{"compound": "cubic barium ruthenate", "method": "a test of r²SCAN+rVV10's magnetic order (no splitting calculated)", "mean altermagnetic splitting in HSE06 [eV]": 0.000}
{"compound": "CsMnO₂", "space_group": "P4₁2₁2", "method": "a test of r²SCAN+U's magnetic order (no splitting calculated)", "mean altermagnetic splitting in HSE06 [eV]": 0.000}
{"compound": "RbMnP", "space_group": "P4/nmm", "method": "a test of r²SCAN's magnetic order (no splitting calculated)", "mean altermagnetic splitting in HSE06 [eV]": 0.000}
{"compound": "CuGaO(PO4)", "space_group": "C2/c", "method": "a study of an altermagnet's splitting in HSE06 (with r²SCAN's k-mesh correction)", "remark": "from a coarse k-mesh", "mean altermagnetic splitting in HSE06 [eV]": 0.048}
{"compound": "O3-sodium chromite", "space_group": "R3̄m", "method": "a test of r²SCAN's magnetic order (no splitting calculated)", "mean altermagnetic splitting in HSE06 [eV]": 0.000}
{"compound": "MnFe₄F₁₅", "space_group": "C2/c", "method": "a study of an altermagnet's splitting in HSE06 (with r²SCAN+U's k-mesh correction)", "remark": "from a coarse k-mesh", "mean altermagnetic splitting in HSE06 [eV]": 0.052}
{"compound": "Fe₂RhCl₆", "space_group": "Pnnm", "method": "a study of an altermagnet's splitting in HSE06 (with r²SCAN+rVV10's k-mesh correction)", "mean altermagnetic splitting in HSE06 [eV]": 0.032}
{"compound": "CoMn₂O₆", "space_group": "P4₂/mnm", "method": "a study of an altermagnet's splitting in HSE06 (with r²SCAN's k-mesh correction)", "mean altermagnetic splitting in HSE06 [eV]": 0.053}
{"compound": "nickel chromate (NiCrO₄)", "space_group": "Cmcm", "method": "a test of r²SCAN+U's magnetic order (no splitting calculated)", "mean altermagnetic splitting in HSE06 [eV]": 0.000}
{"compound": "Cu₂CoBr₄", "space_group": "I4̄2m", "method": "a test of r²SCAN+U+rVV10's magnetic order (no splitting calculated)", "mean altermagnetic splitting in HSE06 [eV]": 0.000}
{"compound": "spinel cadmium manganite", "method": "a study of an altermagnet's splitting in HSE06 (with r²SCAN+rVV10's k-mesh correction)", "mean altermagnetic splitting in HSE06 [eV]": 0.092}
{"compound": "Ba₃Fe₃O₇", "space_group": "C2/c", "method": "a study of an altermagnet's splitting in HSE06 (with r²SCAN's k-mesh correction)", "remark": "from a coarse k-mesh", "mean altermagnetic splitting in HSE06 [eV]": 0.045}
{"compound": "clinopyroxene NaGe₂VO₆", "method": "a test of r²SCAN+U's magnetic order (no splitting calculated)", "mean altermagnetic splitting in HSE06 [eV]": 0.000}
{"compound": "potassium ferrite (KFeO₂)", "space_group": "Ima2", "method": "a study of an altermagnet's splitting in HSE06 (with r²SCAN+U's k-mesh correction)", "mean altermagnetic splitting in HSE06 [eV]": 0.047}
{"compound": "MnSbS₂Cl", "space_group": "Pnma", "method": "a test of r²SCAN+rVV10's magnetic order (no splitting calculated)", "mean altermagnetic splitting in HSE06 [eV]": 0.000}
{"compound": "VCl2", "space_group": "Fd-3m", "method": "a test of r²SCAN+rVV10's magnetic order (no splitting calculated)", "mean altermagnetic splitting in HSE06 [eV]": 0.000}